Q: What does GGA-PBE give for trigonal HfSiC2 (P3m1) (ordering with P3m1 symmetry, 12% of pairs unlike)?
A: The enthalpy of formation is -0.15 eV/atom.

Q: What does PET-OMat-S (machine-learned potential) give for orthorhombic cobalt nickel boride CoNi3B2 (Fmm2)?
A: The enthalpy of formation is -0.26 eV/atom.

Q: What does MACE-MPA-0 (machine-learned potential) give for orthorhombic Sn2CGe (Pmn21)?
A: The enthalpy of formation is 0.49 eV/atom.

Task: estimate the PBE+D3(BJ) result for monoclinic WHf2ZrS5Se3 (Pm).
Answer: enthalpy of formation -1.15 eV/atom

Q: What does GGA-PBEsol give for tetragonal calcium manganese silicide CaMnSi (P4/nmm)?
A: The enthalpy of formation is -0.38 eV/atom.

Q: What does SCAN give for orthorhombic Sr2OCl2 (Cmmm) (remark: doubtful: it includes the strain energy of another functional's geometry)?
A: The enthalpy of formation is -2.77 eV/atom.

Task: estimate the GGA-PBEsol result for monoclinic silver cadmium iron oxide AgCd2FeO4 (P2/m).
Answer: enthalpy of formation -0.80 eV/atom

Task: estimate the GGA-PBEsol result for TaWC2 (P-3m1).
Answer: enthalpy of formation -0.13 eV/atom

Task: estimate the GGA-PBEsol result for tetragonal cadmium mercury telluride Cd2HgTe3 (I-4m2).
Answer: enthalpy of formation -0.30 eV/atom

Task: estimate the PET-OMat-S (machine-learned potential) result for rhombohedral InGaNAs (R3m).
Answer: enthalpy of formation -0.10 eV/atom

Task: estimate the PET-OMAD-S (machine-learned potential) result for monoclinic AlB5N6 (Pm) (remark: doubtful: it includes the strain energy of another functional's geometry).
Answer: enthalpy of formation -1.15 eV/atom

Q: What does GGA-PBEsol give for hexagonal zinc indium tin oxide ZnIn2SnO6 (P-6m2) (remark: doubtful: it includes the strain energy of another functional's geometry)?
A: The enthalpy of formation is -1.44 eV/atom.

Task: estimate the SevenNet-0 (machine-learned potential) result for PbSiC2 (R3m).
Answer: enthalpy of formation 0.91 eV/atom

Q: What does GGA-PBEsol give for monoclinic ordered Ga0.5Al0.5N (Cm)?
A: The enthalpy of formation is -1.07 eV/atom.

Q: What does GGA-PBEsol give for cubic titanium cobalt iridium antimonide Ti4CoIr3Sb4 (P-43m)?
A: The enthalpy of formation is -0.78 eV/atom.

Task: estimate the GGA-PBE result for Sr2NbHfO6 (P4/mmm).
Answer: enthalpy of formation -3.10 eV/atom

Q: What does SCAN give for PbCaTi2O6 (P4/mmm) (remark: doubtful: it includes the strain energy of another functional's geometry)?
A: The enthalpy of formation is -3.01 eV/atom.

Task: estimate the PBE+D3(BJ) result for monoclinic ordered Sn0.5Si0.5O2 (Cc) (remark: doubtful: it includes the strain energy of another functional's geometry).
Answer: enthalpy of formation -1.98 eV/atom

Q: What does GGA-PBE give for V3Re2B (P4132)?
A: The enthalpy of formation is -0.16 eV/atom.

Q: What does GGA-PBE give for tetragonal Co2NCl (P-4m2)?
A: The enthalpy of formation is 0.11 eV/atom.

Task: estimate the SevenNet-0 (machine-learned potential) result for MoHfC2 (P-3m1).
Answer: enthalpy of formation -0.32 eV/atom

Task: estimate the PET-OMAD-S (machine-learned potential) result for tetragonal ordered CsSrCl1.5Br1.5 (P-4m2).
Answer: enthalpy of formation -2.21 eV/atom

Q: What does GGA-PBEsol give for trigonal tin zinc oxide SnZnO2 (P3m1)?
A: The enthalpy of formation is -1.17 eV/atom.

Q: What does PET-OMat-S (machine-learned potential) give for monoclinic ordered Ta0.25Nb0.75N (C2) (ordering with C2 symmetry, 38% of pairs unlike)?
A: The enthalpy of formation is -1.16 eV/atom.

Q: What does r²SCAN give for rhombohedral aluminum hafnium zirconium carbide Al4HfZrC5 (R3m) (remark: doubtful: it includes the strain energy of another functional's geometry)?
A: The enthalpy of formation is -0.57 eV/atom.

Q: What does r²SCAN+rVV10 give for tetragonal potassium palladium chloride K2PdCl4 (P4/mmm)?
A: The enthalpy of formation is -1.66 eV/atom.
Measurements on it find a formation enthalpy of -1095 kJ/mol (298 K).

Task: estimate the GGA-PBEsol result for hexagonal lanthanum rhodium boride LaRh3B2 (P6/mmm).
Answer: enthalpy of formation -0.70 eV/atom

Task: estimate the GGA-PBE result for orthorhombic intermetallic HoV4FeSn7 (Imm2).
Answer: enthalpy of formation -0.06 eV/atom

Task: estimate the LDA result for InB3N4 (Pmm2) (remark: doubtful: it includes the strain energy of another functional's geometry).
Answer: enthalpy of formation -0.33 eV/atom

Task: estimate the PBE+D3(BJ) result for W2MoS4Se2 (Cm).
Answer: enthalpy of formation -0.84 eV/atom

Q: What does RPBE give for MnPtNi2 (Cmmm) (remark: not the ground state; doubtful: it includes the strain energy of another functional's geometry)?
A: The enthalpy of formation is -0.13 eV/atom.

Q: What does optB88-vdW give for orthorhombic hafnium vanadium niobium nitride HfVNb2N4 (Pmm2) (remark: doubtful: it includes the strain energy of another functional's geometry)?
A: The enthalpy of formation is -1.41 eV/atom.